Hf$_{6}$CN$_{2}$ (space group No. 162), (11-20)-oriented surface, thickness t = 5.6 Å
functional: r²SCAN
mean NN distance: 2.167 Å
film thickness (nucleus to nucleus): 4.252 Å
minimum interatomic distance: 2.088 Å